Simulation summary

1. Cu2GaAlTe4 [I-4], Mg on Ga's site: HSE trap level Et − Ev (0/-1) 0.04 eV, trap depth Ec − Et (0/-1) 1.55 eV
2. Li5NBr2(100) surface [Immm], terminated by Li5NBr2 over Li5NBr2, from the bulk band edges: r²SCAN VBM depth below vacuum 4.30 eV
3. SrNi2B2 [Cmcm], (111) surface, ending in B over Ni: r²SCAN tensile surface stress τ averaged over in-plane directions 0.6 N/m
4. MgO (magnesium oxide), (110) face, terminated by half a layer of MgO over MgO, from the bulk band edges: HSE electron affinity (EA) -0.32 eV; vs experimental value: MgO (Fm-3m): electron affinity = 1.2 eV
5. Gd3GaO6 (gadolinium gallium oxide) [Cmc21], (110) face, terminated by O over Gd, O and Ga, from the bulk band edges: HSE electron affinity (EA) 0.83 eV
6. HgBeS2 (mercury beryllium sulfide) [Pna21], Al at the Be position, in the growth that favours it most: r2SCAN with HSE06 band edges formation energy in the +1 charge state with the Fermi level at the valence band maximum -1.43 eV, formation energy in the 0 charge state with the Fermi level at the valence band maximum 1.12 eV, formation energy in the -1 charge state with the Fermi level at the valence band maximum 3.96 eV
7. Ba3As14 (barium arsenide) [P21/c], C at the As position, site 4e at 0.29 0.5 0.19: r2SCAN+rVV10 with HSE06 band edges (remark: further charges may be stable) trap level Et − Ev (+3/+1) 0.10 eV, trap depth Ec − Et (+3/+1) 1.66 eV, trap level Et − Ev (+1/-1) 0.60 eV, trap depth Ec − Et (+1/-1) 1.16 eV
8. GaN (gallium nitride), C at the N position next to In at the Ga position: r²SCAN binding energy of the complex (C_N^{0} + In_Ga^{0} ⇌ (C_N–In_Ga)^{0}, positive = bound) 0.13 eV, binding energy of the complex (C_N^{-1} + In_Ga^{0} ⇌ (C_N–In_Ga)^{-1}, positive = bound) -0.07 eV
9. Cs3NaPt2(CN)8·3H2O [C2/c], (11-1) surface, ending in N over N and C, from the bulk band edges: HSE electron affinity (EA) 3.11 eV
10. monoclinic hafnium oxide, In at the Hf position next to Ti at the Hf position: HSE (remark: the host may rearrange around In_Hf–Ti_Hf(+1); the host may rearrange around In_Hf(+1)) binding energy of the complex (Fermi level at the host's own trapped hole's level, positive = bound) 0.05 eV
11. Mn2Nb2O7 (manganese niobium oxide) [C2/m], (010) face, terminated by Mn over 2 O, from the bulk band edges: HSE VBM depth below vacuum 6.60 eV
12. La4MgRu [F-43m], neutral La vacancy, site 24f at 0.31 0 0, La-rich: r²SCAN unrelaxed formation energy E_f 1.80 eV, total magnetic moment change ΔM 0.0 μ_B
13. inverse spinel copper(II) gallate(001) surface [Imma], terminated by half a layer of Ga over 2 O, from the bulk band edges: r²SCAN VBM depth below vacuum 7.37 eV
14. Mg3ZnO4 (magnesium zinc oxide) [Pm-3m], O self-interstitial, in the growth that favours it most: r2SCAN with HSE06 band edges (remark: further charges may be stable) formation energy in the 0 charge state with the Fermi level at the valence band maximum 3.55 eV, formation energy in the -1 charge state with the Fermi level at the valence band maximum 7.31 eV, formation energy in the -2 charge state with the Fermi level at the valence band maximum 10.96 eV
15. Ni0.625Cu0.375WO4 [P2/c], random alloy: r2SCAN+U atomic volume 10.8 Å3/atom
16. Mn0.75Pb0.25Se [Fm-3m], random-alloy phase: HSE calculated energy gap 1.54 eV
17. ErZnAsO [P4/nmm], (101) surface, ending in Er over ZnO, from the bulk band edges: r²SCAN (remark: 4f levels left out) VBM depth below vacuum 3.22 eV
18. SmRh3C (samarium rhodium carbide) [Pm-3m], (100) face, terminated by SmRh over Rh2C: r²SCAN workfunction 3.43 eV
19. AuAlS2 (gold aluminum sulfide) [P63/mmc], (10-11) face, terminated by half a layer of Al over S: r²SCAN γ_surf 0.58 J/m2
20. HfZrO4 (HZO) [Pc], La at the Hf position next to La at the Zr position, an ordered alloy: r²SCAN trap level Et − Ev (0/-2) 0.35 eV
21. Pb2HgCrO6 (lead mercury chromium oxide) [P-1], (010) face, terminated by O over O and CrO: r2SCAN+rVV10 γ_surf 0.33 J/m2
22. KCeSiS4 [P21/m], (011) surface, ending in KS over S, from the bulk band edges: r2SCAN+rVV10 VBM depth below vacuum 4.07 eV
23. Cu2CdGeTe3.6Se0.4 [I-42m], random-alloy phase: HSE energy gap to the conduction band edge at the zone-boundary point k = (0.5, 0.5, 0) 0.72 eV
24. Bi13O20 [I23], (110) surface, ending in half a plane of Bi over 3 O, from the bulk band edges: r²SCAN electron affinity (EA) 4.21 eV